Computed values

* Sr3Sc2P4 in Pnma: r²SCAN formation energy -1.38 eV per atom
* Ni4Pd4CuCd in P4/mmm: r²SCAN formation energy -0.06 eV per atom
* ThAlSi2 in P-6m2: r²SCAN formation energy -0.43 eV per atom
* HfTiSbSe6 in C2/m: r2SCAN+rVV10 formation energy -1.00 eV per atom
* CdSnAs in P-3m1: r2SCAN+rVV10 formation energy -0.07 eV per atom
* RuTaO5 in P21/c: r²SCAN formation energy -2.03 eV per atom
* ScRhCu2 in P3: r²SCAN formation energy -0.50 eV per atom
* CsRbAu2 in I4_1/acd: r²SCAN formation energy -0.29 eV per atom
* Fe3Zn3As4 in C2/m: r2SCAN+rVV10 formation energy -0.08 eV per atom
* In(OH)3 in R-3: r2SCAN+rVV10 formation energy -1.41 eV per atom [measured: In(OH)3 (Im-3): formation enthalpy = -895 kJ/mol (298 K)]
* ZnAl2SnO6 in P1: r2SCAN+rVV10 formation energy -2.58 eV per atom
* KMnO4 in Pnma: r²SCAN formation energy -1.56 eV per atom [measured: formation enthalpy = -837.2 kJ/mol (298.15 K)]
* Ta2VO7 in Pnma: r2SCAN+U+rVV10 formation energy -2.92 eV per atom
* Mo2SiO7 in P1: r2SCAN+rVV10 formation energy -2.36 eV per atom
* Hg2MnF6 in P-1: r2SCAN+U+rVV10 formation energy -2.06 eV per atom
* Co8TeO10 in I-4m2: r2SCAN+U+rVV10 formation energy -1.06 eV per atom